Calculated properties

Crystal & Symmetry & Method & Band gap E$_{g}$ neglecting spin-orbit coupling (r2SCAN) [eV] \\
\hline
Ba$_{2}$IBrF$_{2}$ & P4mm, no. 99 & DFT-r2SCAN & 4.85 \\
K3H2I & P-3m1 & DFT-r2SCAN & 4.01 \\
Lu$_{2}$Hf$_{2}$O$_{7}$ & C2/m, no. 12 & DFT-r2SCAN & 4.60 \\
ThOBr & R-3m & DFT-r2SCAN & 1.00 \\
RbPdPSe$_{4}$ & I4/mcm, no. 140 & DFT-r2SCAN & 1.36 \\
K$_{3}$ZrS$_{3}$ & C2/m, no. 12 & DFT-r2SCAN & 0.62 \\
(H$_{3}$O)C$_{2}$O$_{2}$Cl$_{2}$F·5H$_{2}$O & P$\bar{1}$, no. 2 & DFT-r2SCAN & 5.26 \\
Zr2CoRhBi2 & Pm & DFT-r2SCAN & 0.89 \\
NaBH$_{4}$ & Pnma, no. 62 & DFT-r2SCAN & 7.06 \\
Ba$_{3}$V$_{4}$O$_{13}$ & C2/c, no. 15 & DFT-r2SCAN & 3.38 \\
CeThTiN4 & Cmcm & DFT-r2SCAN & 0.38 \\
RbAgPtF$_{6}$ & P312, no. 149 & DFT-r2SCAN & 2.71 \\